Simulation summary

Compound, Space group, System, Method, Result
LiIn2GeSb, No. 24, spin polarisation off, DFT-r2SCAN, ρ 5.34 g cm⁻³; cohesive energy (E_coh) 2.83 eV/atom; electronic density of states at the Fermi level N(EF) 0.001 per eV per atom
Y2AgSi3, No. 187, -, DFT-r2SCAN, ρ 5.14 g cm⁻³; formation energy ΔEcp relative to the most competing phases 62 meV/atom; cohesive energy (E_coh) 4.78 eV/atom; electronic density of states at the Fermi level N(EF) 0.44 per eV per atom
Y3GeSe2, Immm, -, DFT-r2SCAN, ρ 5.59 g cm⁻³; formation energy ΔEcp relative to the most competing phases -8 meV/atom; cohesive energy (E_coh) 5.37 eV/atom; electronic density of states at the Fermi level N(EF) 0.27 per eV per atom
ZnB4P4, R-3m, -, DFT-r2SCAN, ρ 3.37 g cm⁻³; cohesive energy (E_coh) 4.71 eV/atom; electronic density of states at the Fermi level N(EF) 0.184 per eV per atom